{"compound": "vacuum-separated ZrO2 (111) slab containing 6 cation planes and constructed from the non-centrosymmetric orthorhombic structure (space group Pca2_1)", "system": "polar axis [001], (1×2) surface cell of 92 Å² with 2 × (OH⁻ adsorbed on the P+ surface, H⁺ on the P− surface) and 2 Al_Zr + 1 V_O, dopants at the slab center", "method": "r²SCAN+rVV10", "remark": "not checked against measurements", "⟨ECoN⟩ of Al": 5.0, "average length of the bonds formed by aluminum [angstrom]": 1.915, "average Bader charge on the aluminum atoms [e]": 2.51, "shortest interatomic distance d(Al–Al) [angstrom]": 3.95, "distance from the O vacancy to the nearest Al atom [angstrom]": 2.51, "avg. bond-vector change (far from dopants) [angstrom]": 0.03}